Simulation summary

interstitial O near the interface of Al2O3 on GaN(0001), 5.9 Å into the GaN from interface 1, the Ga face, (0001), of GaN against Al2O3, bonded to 4 Ga at charge +2, bonded to 3 Ga + 1 N at charge 0 | r²SCAN (remark: one site in one model; includes a wider rearrangement of the stack; the defect moves or rebonds away from this site; the same calculation in HSE06 missed its lab check) | defect effective U parameter centered on charge state +1: 0.08 eV
amorphous Al₂O₃ with 7.2 OH/nm², band of the O-H stretch of hydrogen-bonded OH bonded to three Al (one mode per cell) at the reacting site before the step O-H* + HfCl4 → O-HfCl3* + HCl, 1.1 nm² cell | r²SCAN+rVV10 (remark: not checked against measurements; one small patch, and a learned potential made the glass; other bonds also changed, which the equation doesn't show) | out-of-plane IR intensity per cell: 4.1 km/mol
WN in Pm-3m, Br migration by the interstitial mechanism, at rest Br takes a site of N and pushes that atom out, under 1 bar each of HBr and H2, as if the solution stayed dilute and no compound formed | r²SCAN + harmonic transition-state theory (remark: not checked against measurements; the lowest interstitial has a host atom off its site, which may take a high barrier to reach; in the undisturbed crystal it would dissolve less, bind to vacancies much more strongly and perhaps move faster; the small cell strains the interstitial, raising its energy; one saddle of the network is mostly a move of host atoms, with an assumed prefactor; a lower path may have been missed) | log10 P (permeability in atoms/m/s, T = 100 °C): -132.7 | log10 P (permeability in atoms/m/s, T = 400 °C): -66.3 | log10 P (permeability in atoms/m/s, T = 800 °C): -35.5
monoclinic HfO₂, Sn atom occupying a Hf lattice site complexed with a S atom occupying an O lattice site, charge +1, spin 1/2, on the O site with 3 Hf at a mean 2.08 Å, about C1 symmetry, nucleus: S with 1 Sn at 2.33 Å, 2 O at 2.37 to 2.61 Å and 3 Hf at 2.48 to 2.88 Å, part of the defect and with the most spin | PBEsol on HSE06 geometries (remark: this charge is never the stable one) | ³³S nuclear quadrupole coupling constant: -24.3 MHz | net unpaired spin inside the atomic Voronoi polyhedron: 0.438 electrons
indium zinc oxide (amorphous, 1 In per 1 Zn), O atom (neighbours Zn at 1.92 Å (which has 4 O), Zn at 1.98 Å (4 O), In at 2.12 Å (5 O), In at 2.53 Å (5 O); 2.38 Å from the defect) at an O vacancy with one H 4.1 Å away (charge -1; as H on metal; the missing O was bonded to 2 In and 2 Zn; the metals nearest to the vacant site are Zn at 1.6 Å, In at 1.8 Å, In at 2.5 Å, In at 3.1 Å and Zn at 3.3 Å) | HSE06 ΔSCF on r²SCAN geometries (remark: not checked against measurements; a learned potential made the glass; metals trap two of the electrons, and in HSE06 such forms are almost never as stable as charge +1; without the cell's charged background, about 0.2 eV higher per unit of positive charge) | oxygen 1s core-level binding energy minus its mean value in the film without defects: -0.55 eV
indium gallium oxide (amorphous, 1 In per 2 Ga), In atom (bonded to 5 O at 2.07 to 2.28 Å), defect-free, quenched sample 3 | r²SCAN (remark: such values missed their lab check, which had only other elements; a learned potential made the glass) | ¹¹⁵In C_Q: 329 MHz | EFG tensor asymmetry: 0.42
cleavage of N₂H₄* into NH₂NH* and H* on the (0001) face of ruthenium predosed with 1.9 chd per square nanometre, 1.59 nm² cell, chd: 1,3-cyclohexadiene | RPBE//rev-vdW-DF2 | transition-state energy relative to the adsorbed reactant: 0.79 eV | reverse barrier referenced to the products adsorbed separately: 1.57 eV
clean AlN(101̄0), ordered monolayer of the carboxylic acid C12H24O2 (R-COOH → RCOO* + H*, R = undecyl, H* on a surface anion), 3.24 molecules per nm², 1 per cell | rev-vdW-DF2 (remark: not checked against measurements) | energy change per molecule on reaction of the gas with the uncoated surface (negative if energy is released): -5.34 eV | SAM formation energy per area vs the unfunctionalized surface and gas-phase precursor (favorable when negative): -17.3 eV/nm²
reaction Rh(acac)(cod)* → Rh(acac)* + cod* on Rh(211), acac: acetylacetonate, cod: 1,5-cyclooctadiene | harmonic transition-state theory on rev-vdW-DF2 (remark: this method missed its lab check on barriers; the barrier may be too low, as DFT didn't follow the whole path; the barrier may be far too high, as the path may not begin at the reactant's lowest pose; DFT didn't follow the whole path) | log10 kf(200 °C) in s⁻¹: 7.3 | log10 kf(300 °C) in s⁻¹: 8.4 | log10 kf(400 °C) in s⁻¹: 9.2 | log10 kb (s⁻¹ per site, unit coverages) at 300 °C: 2.9
the reaction CH3C* → CH2C* + H* on Ir(100) | rev-vdW-DF2 (remark: not checked against measurements) | ΔE_rxn (species adsorbed separately): 0.09 eV
hydroxylated (001) surface of monoclinic ZrO₂ with 7.5 bridging OH groups per nm², Cl atom (in AlCl2; bonded to Al) of the adsorbed product of the step O-H* + AlCl3 → O-AlCl2* + HCl, coverage 0.93 per nm² | HSE06 ΔSCF on r²SCAN+rVV10 geometries (remark: its lab check passed, but had no case like this; the product may have lower forms) | binding energy Eb of the chlorine 2p3/2 level with respect to the vacuum level of the surface without adsorbates (calibrated to one measured line): 203.42 eV
free-standing Hf₀.₅Zr₀.₅O₂ slab (parent phase: non-polar orthorhombic Pbcn, orientation: (110), cation layers: 4), indexed on a 5.0 × 5.7 × 5.2 Å cell, Hf and Zr in alternate planes, with 2 H2O taken up on each face per 39 Å² cell | r²SCAN+rVV10 (remark: not checked against measurements) | σ_surf along the 5.21 Å cell vector (tension-positive convention): -0.42 N/m | surface stress perpendicular to the 5.21 Å cell edge (tensile positive): 0.26 N/m | magnitude of the surface shear stress along the 5.21 Å cell edge: 0.07 N/m
the reaction SiF4* → SiF3* + F* on Ru/Si-terminated CsCl-type RuSi(110) precovered with 14.4 Si per nm², 0.97 nm² cell | r²SCAN+rVV10//rev-vdW-DF2 (remark: not checked against measurements; the surface itself rearranges) | ΔE_rxn (species adsorbed separately): -0.04 eV
adsorbed SiH₃SiH₂ on the Ni-terminated δ-phase Ni₂Si(100) slab (lattice parameters b < a < c) with a preadsorbed Cl coverage of 5.7 nm⁻², 1.05 nm² cell | r²SCAN+rVV10//rev-vdW-DF2 (remark: the same calculation in rev-vdW-DF2 missed its lab check on clean surfaces; the layer rearranges into a higher form than its reference, and a lower one may exist; an adsorbate has partly split) | E_form using SiH₄ gas and H₂ gas as references: -2.05 eV
F occupying the oxygen site in amorphous 1:1:2 In-Ga-Zn oxide, at an O site originally bonded to In at 2.04 Å, Zn at 2.07 Å, Zn at 2.10 Å, In at 2.17 Å | HSE (remark: a learned potential made the glass; not checked against measurements; one site in one model; one of its charges may have a lower form) | (+1/-1) defect level below the bottom of the conduction band: -0.34 eV
third transition state in the aqueous cleavage of the Ti-O bond of Ti(OSiH3)2(OH)-OSiH3 (a cluster model of a silicate of Ti) by H2O2 (keeping its O-O bond), 3 further explicit waters, etchant at 1 mol/L, a path on which the metal first binds the new group; at this point: 2 H transfers | B3LYP-D4/C-PCM | r(Ti–O_leaving): 1.827 angstrom | imaginary frequency (absolute value): 305 cm-1